Simulation summary

| Compound | Space group | Functional | Cell volume per atom [A^3/atom] |
|---|---|---|---|
| RuIr2 | I4/mmm, No. 139 | PET-MAD-S 1.6 (machine-learned potential) | 14.0 |